{"compound": "the gas-phase dissociation SnMe2F⁺ → SnMeF⁺ + CH3", "method": "ωB97M-V//ωB97X-D3(BJ)", "remark": "not checked against measurements", "0 K dissociation energy [eV]": 2.92}
{"compound": "Si", "system": "B_Si–Zn_Si complex, charge -1, C3v symmetry, local vibrational mode: the only one, 2-fold degenerate", "method": "HSE06 at r²SCAN's lattice", "vibrational wavenumber in the harmonic approximation using a cell with 64 sites and a single k point [cm^-1]": 684}
{"compound": "L10 PtZn", "space_group": "P4/mmm, tetragonal", "method": "r²SCAN + spin-orbit coupling + Boltzmann transport", "remark": "the same calculation in r2SCAN missed its lab check", "electron mean free path λ along a at 295 K, from the ρλ product and the phonon-limited resistivity [nm]": 32.9, "phonon-limited electron mean free path at 295 K along the c axis, calculated as ρλ divided by the phonon-limited resistivity [nm]": 29.3, "current-weighted electron mean free path along the a axis at 295 K [nm]": 34.7, "current-weighted electron MFP along c at 295 K [nm]": 32.1}
{"compound": "gas-phase reaction InH3 + NH3 → InH2(NH2) + H2", "method": "transition-state theory on ωB97M-V//PBE0-D3(BJ)", "remark": "not checked against measurements; the barrier from the reactants' complex may be much higher", "log10 of the reaction frequency per molecule (s⁻¹) in 100 Pa of co-reactant at 200 °C": -5.2, "log10 of the reaction frequency per molecule (s⁻¹) in 100 Pa of co-reactant at 300 °C": -3.7, "log10 of the reaction frequency per molecule (s⁻¹) in 100 Pa of co-reactant at 400 °C": -2.6}